Within rev-vdW-DF2//r2SCAN+rVV10, the reaction Al(C2H5)3* → Al vacancy + Al(C2H5)3(g) at a top Al atom (originally bonded to 3 F and 3 O) on α-Al2O3(0001) slab with a fluorinated surface holding 10.2 F per nm² (reconstructed surface, 1.37 nm² cell) (remark: not checked against measurements; a state may be metastable; the starting site has a lower form; the surface has many rebuilt forms, and lower ones may exist) is found to have an energy required for desorption of the etch product of 2.96 eV.